Computed values

amorphous In-Ga-Zn oxide (In:Ga:Zn = 3:1:1), O atom (bonded to 1 In, 1 Ga and 2 Zn; 2.34 Å from the defect) at an O vacancy holding two H (charge 0; as two H on metals; the missing O was bonded to 3 In and 1 Ga; nearest metals Ga at 1.8 Å, In at 2.3 Å, In at 2.7 Å, In at 2.7 Å and In at 3.4 Å) by LAK on r2SCAN geometries (remark: such values missed their lab check; a learned potential made the glass) -> quadrupole coupling C_Q of ¹⁷O -2.01 MHz
amorphous InGaZnO_x (In/Ga/Zn molar ratio 3/1/2), O atom (bonded to 2 In and 1 Zn; 3.65 Å from the defect) at interstitial H (charge +1; as a hydroxyl; nearest metals In at 2.6 Å, In at 2.6 Å, In at 2.7 Å, In at 3.1 Å and In at 3.3 Å) by r2SCAN meta-GGA (remark: such values missed their lab check; a learned potential made the glass) -> quadrupole coupling C_Q of ¹⁷O 4.61 MHz, field-gradient asymmetry η 0.74
amorphous InGaZnO4, O atom (bonded to 1 In, 1 Ga and 2 Zn at 1.86 to 2.38 Å), defect-free, quenched sample 7 by HSE06 on r2SCAN geometries (remark: such values missed their lab check; a learned potential made the glass) -> quadrupole coupling C_Q of ¹⁷O 3.98 MHz
amorphous ternary oxide containing indium and gallium in a mole ratio of 3 to 1, O atom (bonded to 4 In at 2.10 to 2.30 Å), sample 3, generated by quenching, no defect introduced by r2SCAN with semicore states (remark: such values missed their lab check; a learned potential made the glass) -> quadrupole coupling C_Q of ¹⁷O 2.66 MHz
amorphous ternary oxide containing indium and gallium in a mole ratio of 1 to 5, O atom (bonded to 1 In and 2 Ga; 3.73 Å from the defect) at interstitial H (charge -1; as H on metal; nearest metals Ga at 1.5 Å, Ga at 2.8 Å, Ga at 3.1 Å, Ga at 3.3 Å and In at 3.4 Å) by HSE06 on r2SCAN geometries (remark: such values missed their lab check; a learned potential made the glass; usually not the lowest form at this charge) -> quadrupole coupling C_Q of ¹⁷O 6.55 MHz
amorphous InGaZnO_x (In/Ga/Zn molar ratio 2/1/1), O atom (bonded to 2 In and 1 Ga; 2.79 Å from the defect) at an O vacancy holding one H (charge +1; as H on metal; the missing O was bonded to 2 In, 1 Ga and 1 Zn; nearest metals In at 2.1 Å, Zn at 2.2 Å, In at 2.2 Å, Ga at 2.5 Å and Zn at 3.0 Å) by r2SCAN meta-GGA (remark: such values missed their lab check; a learned potential made the glass) -> quadrupole coupling C_Q of ¹⁷O 4.16 MHz, field-gradient asymmetry η 0.35
amorphous ternary oxide containing indium and gallium in a mole ratio of 2 to 1, O atom (bonded to 3 In and 1 Ga; 2.67 Å from the defect) at interstitial H (charge +1; as a hydroxyl; nearest metals In at 2.5 Å, In at 2.6 Å, Ga at 2.6 Å, In at 2.6 Å and In at 2.7 Å) by HSE06 on r2SCAN geometries (remark: such values missed their lab check; a learned potential made the glass) -> quadrupole coupling C_Q of ¹⁷O 3.72 MHz
amorphous In2O3, O atom (bonded to 3 In; 3.81 Å from the defect) (the lower in coupling of 2 such) at interstitial H (charge -1; as a hydroxyl; nearest metals In at 2.6 Å, In at 2.7 Å, In at 2.8 Å, In at 2.8 Å and In at 3.1 Å) by LAK on r2SCAN geometries (remark: such values missed their lab check; a learned potential made the glass; it may ionize in a larger cell; metals trap two of the electrons, and in HSE06 such forms are almost never as stable as charge +1; includes a lasting rearrangement of the glass) -> quadrupole coupling C_Q of ¹⁷O 2.93 MHz